Calculated properties

- HfPtSSe3 (space group Pm): optB88-vdW bulk modulus 38 GPa
- Nb2VAu9 (space group P-3m1): PBEsol spin polarisation near the Fermi level 15.25 %, largest spin moment on one atom 2.706 μB
- BeZn3SeTe3 (space group Cm): r²SCAN+SOC hole mass (harmonic mean over directions) 0.276 m_e
- ReIr3 (space group P63/mmc): HSE06 calculated band gap 0.00 eV
- InAl4P4As (space group R3m): r²SCAN (remark: doubtful: the differences between the cells may be largely numerical noise or rounding) lattice thermal conductivity along the c axis at 300 K 16.25 W/(m K)
- Sn7Ge6PbSi2 (space group Pm): r²SCAN+rVV10 volume 28.3 Å³ per atom
- In2Ga2SeS3 (space group Pm): r²SCAN volume 29.3 Å³ per atom
- BaInAlGe2 (space group P3m1): PBEsol formation energy -0.36 eV per atom